First-principles data

MS2 predicts that Y4P3Bi (Pm-3m) (at 2 GPa) has a reflectivity R(λ = 589 nm) of 36.46 %, a refractive index at 589 nm of 3.126, a k (589 nm) of 1.630, a refractive index at 193 nm of 1.690 and a k (193 nm) of 2.034.
PBEsol predicts that AlBPSb (Pm) (-3% biaxial strain in the (001) plane) has a reflectivity R(λ = 589 nm) of 35.75 %, a refractive index at 589 nm of 3.752, a k (589 nm) of 0.882, a refractive index at 193 nm of 1.248 and a k (193 nm) of 2.758.